DFT results

hybrid DFT (HSE06) run on La6 N1 Pt2 [P21/c] finished: theoretical E_gap = 0.00 eV
r²SCAN+rVV10 run on Ho3CrO6 [R-3] finished: CB to CB+1 separation ΔE at the CBM k-point = 0.25 eV, minimum splitting between the top two valence bands near the VBM = 0.00 eV, hole effective mass in the lightest direction = 6.29 mₑ, largest principal effective mass of holes = 6.70 mₑ, absolute VBM offset between spin channels = 0.16 eV, vertical energy spacing from the valence band edge to the next band below = 0.23 eV
DFT (r2SCAN) run on Al1 Au3 Cu4 [Immm] finished: theoretical density = 12.84 g/cc, energy above the lowest-energy combination of other phases = 14 meV atom⁻¹, cohesive energy = 3.82 eV atom⁻¹, Fermi-level density of states = 0.24 per eV per atom
r²SCAN, harmonic run on Pr2CuS [Cmcm] finished: lowest zone-centre optical mode frequency calculated with r2SCAN (negative if imaginary) = 22 cm-1, r2SCAN wavenumber of the highest optical mode at Γ excluding the non-analytical term = 273 cm-1, r2SCAN frequency of the softest cell-doubling mode (imaginary shown as negative) = -9 cm-1, frequency of the leading phonon instability in r²SCAN (negative, 0 if no mode is unstable) = -9 cm-1, r²SCAN maximum phonon frequency ω_max = 278 cm-1
r²SCAN+rVV10 run on Al1 C1 Y1 [Cmcm] finished: formation energy from the elements = -0.52 eV atom⁻¹
rev-vdW-DF2 run on BiOS [Cmce] finished: theoretical density = 7.72 g/cc, energy above the lowest-energy combination of other phases = 57 meV atom⁻¹
r²SCAN+rVV10 run on Mg4 Pd5 Sb4 [P-43m] finished: atomic volume = 19.5 Å³ per atom
RPBE run on (100)-oriented Fe3 Rh4 Si1 surface [I4/mmm], slab: large finished: energy of oxygen adsorption with the revised Perdew–Burke–Ernzerhof (RPBE) functional = -0.038 eV
DFT (r2SCAN) run on Bi8 Cu3 Pr4 [P-4m2] (remark: 4f moments left out) finished: net spin moment = 0.00 μB per atom
hybrid DFT (HSE06) run on chalcopyrite-type zinc tin phosphide finished: atomic volume = 22.8 Å³ per atom
r²SCAN for the defects, against the other code's G0W0 band edges run on Ag1 Ba1 F1 S1 [P4/nmm] finished: p-type pinning level above the G0W0 valence band edge = 0.01 eV, n-type doping limit below the G0W0 CBM = 1.02 eV
DFT (r2SCAN) run on S24 Sc23 Se24 W1 [P1] finished: shear elastic modulus = 34 GPa, Young's modulus E = 85 GPa
G0W0@r²SCAN (with r²SCAN's spin-orbit coupling added) run on BiGeTe3 [R-3] finished: theoretical spin-orbit-corrected G0W0 minimum direct gap = 0.44 eV, theoretical energy of the minimum direct gap above Eg in G₀W₀ with SO coupling = 0.00 eV
the study of a defect (r²SCAN, against HSE06's band edges) run on Cu3 Sb4 Sm3 [I-43d], P interstitial defect finished: defect formation energy E_f (EF at midgap, most favorable chemical potentials) = 3.25 eV, interstitial formation energy at mid-gap (elemental reference) = 2.33 eV
r²SCAN+rVV10 run on Cd2AlSbSe2 [P3m1] finished: net spin moment = 0.00 μB per atom
DFT (r2SCAN) run on (010)-oriented Al2 Co1 Mg1 surface [Cmcm] finished: non-dissociative NH3 adsorption energy with the r2SCAN functional = -0.96 eV
r²SCAN+rVV10 run on In2 Se5 [C2/m] finished: theoretical density = 5.42 g/cc, energy above the lowest-energy combination of other phases = 55 meV atom⁻¹, cohesive energy = 3.10 eV atom⁻¹
r²SCAN+U run on Mg3 O36 Pb1 V16 [I4] finished: net spin moment = 0.00 μB per atom
r²SCAN+rVV10 run on Ba5As2O2 [Ima2] finished: K0 = 43 GPa
DFT (r2SCAN) run on ScRuGa2 [P21/m], (120) surface finished: surface energy = 1.42 J/m²
r²SCAN+U run on double perovskite La2FeCrO6 [P21/c], neutral O-site vacancy finished: change in net spin moment caused by a single vacancy = 0.00 Bohr magnetons
hybrid DFT (HSE06) run on C4 Co4 Na12 Nb1 O28 P3 [P1] (remark: the magnetic order is undecided) finished: largest atom-resolved magnetic moment = 2.63 Bohr magnetons, magnetization = 0.00 T, energy of the lowest non-ferromagnetic order relative to the ferromagnetic state = -2 meV per magnetic atom
DFT (r2SCAN) run on AgPS [Pnma] finished: high-frequency dielectric constant ε∞ (r2SCAN) = 9.09
r²SCAN+rVV10 run on Al3 Ba1 Pd2 [P6/mmm] finished: atomic volume = 19.9 Å³ per atom
HSEsol run on Ca3 Ni4 O32 S8 Sr1 [C2] finished: theoretical E_gap = 5.52 eV
DFT (r2SCAN) run on Mg32 Pt16 Sn15 W1 [Fmm2] finished: theoretical density = 7.85 g/cc, energy above the lowest-energy combination of other phases = 65 meV atom⁻¹, cohesive energy = 3.71 eV atom⁻¹, Fermi-level density of states = 0.25 per eV per atom
DFT (r2SCAN) run on (001)-oriented Al3 Fe2 Si1 surface [P4mm] finished: surface energy = 1.69 J/m²
r²SCAN+U run on O3 Ti1 V1 [R-3] finished: net spin moment = 0.00 μB per atom
DFT (r2SCAN) run on Mg2 N1 Sb1 [P63/mmc] finished: theoretical E_gap = 0.00 eV
hybrid DFT (HSE06) run on In2O3 [Pbcn] finished: net spin moment = 0.00 μB per atom
DFT (PBEsol) run on Sc5HfN4 [C2/m] finished: net spin moment = 0.00 μB per atom
the study of doping limits (r²SCAN, against HSE06's band edges) run on Cu4CdZnSn2S8 [P-42m] finished: n-type doping limit below the CBM = 0.39 eV, E_pin(p-type) − E_VBM = 0.24 eV